Within PET-OMat-S (machine-learned potential), monoclinic Pt2AuAg intermetallic (space group P2/m, no. 10) (+1.5% biaxial strain in the (001) plane, other dimensions held) is found to have an energy relative to the unstrained cell of 8.913 meV/atom and a mean in-plane stress, positive in tension of 5.579 GPa.
Hf2ZrNiSi4 (space group Pm) (+2% uniaxial strain along [010]) was studied in MS2, where its density of states within about 0.2 eV of the Fermi level equals 0.462 states/eV per atom.
Within optB88-vdW, hexagonal TiO2 (titanium oxide) (space group P6_222, no. 180) (+2% biaxial strain in the (10-10) plane) is found to have an energy relative to the unstrained cell of 4.046 meV/atom and a mean in-plane stress, positive in tension of 1.683 GPa.
trigonal MgCdHgS3 (magnesium cadmium mercury sulfide) (space group P3m1, no. 156) was studied in LDA, where its lowest optical phonon at the zone centre (negative if imaginary) equals 27.67 cm⁻¹.
orthorhombic CoPt5Si2Ge (space group Amm2, no. 38) was studied in revPBE (remark: doubtful), where its largest spin moment on one atom equals 0.346 μB.
A sheet of InSbSeTe2 was studied in PW91, where its ionization energy equals 5.08 eV.
Within PBE+D3(BJ), hexagonal BiNbTe4 (bismuth niobium telluride) (space group P-6m2, no. 187) is found to have a volume of 27.8 Å³/atom.
Within PBE+D3(BJ), InTe (space group C2/m) is found to have a lattice constant a of 12.38 Å, a lattice constant b of 4.455 Å, a lattice constant c of 4.714 Å, a density of 6.593 g/cm³, a mean distance to the nearest neighbour of 2.880 Å and a β of the conventional cell of 110.1 °. As measured, InTe (tetragonal, I4/mcm) has a density of 6.29 g/cm³.
trigonal Si6CGe5 (space group P3m1, no. 156) (+0.8% biaxial strain in the (0001) plane) was studied in PBE, where its lattice constant a equals 3.877 Å, its lattice constant c equals 18.82 Å, its density equals 3.686 g/cm³, its mean distance to the nearest neighbour equals 2.306 Å, its shortest distance from Si to its first shell of neighbours equals 1.906 Å and its longest distance from Si to its first shell of neighbours equals 2.425 Å.
Within PBEsol, hexagonal Ru3Hf3As2P (space group P-6, no. 174) is found to have a volume of 15.5 Å³/atom.
Cd3S2Se (space group P3m1) was studied in Stillinger-Weber (force field), where its volume equals 25.8 Å³/atom.
Within PBEsol, L12 PtNi3 (space group Pm-3m, no. 221) is found to have a volume of 11.7 Å³/atom.
Within PBE, tetragonal YLuAl2O6 (yttrium lutetium aluminum oxide) (space group I-42m, no. 121) (remark: doubtful) is found to have a hole mass (harmonic mean over directions) of 1.058 m_e.
Within PBEsol, tetragonal CeAlSn intermetallic (space group I4_1md, no. 109) is found to have a calculated band gap of 0.00 eV.
Within PBE, rhombohedral TaLi2PO6 (space group R3, no. 146) is found to have a volume of 9.1 Å³/atom.
Mn2OSe (space group P-4m2) was studied in PBEsol, where its lattice constant a equals 3.647 Å, its lattice constant c equals 4.711 Å, its density equals 5.428 g/cm³ and its mean distance to the nearest neighbour equals 2.079 Å.